DFT results

* model SiOCH: methylated a-SiO2, 2.8 Si-CH3 nm⁻², 1.4 OH nm⁻², reaction OH* + EtOH → OEt* + H2O (EtOH = ethanol), at a gas pressure of 10 Pa, in a 1.45 nm² simulation cell: transition-state theory on rev-vdW-DF2//r2SCAN+rVV10 (remark: this method missed its lab check on sticking probabilities; one patch of a glass that a learned potential made; the slab may have a lower form; with estimated vibrations) log10(r_net / s⁻¹) per site at 150 °C, competing reactions neglected -6.5, log10(r_net / s⁻¹) per site at 250 °C, competing reactions neglected -5.4, log10(r_net / s⁻¹) per site at 350 °C, competing reactions neglected -4.6, log10(r_net / s⁻¹) per site at 450 °C, competing reactions neglected -4.0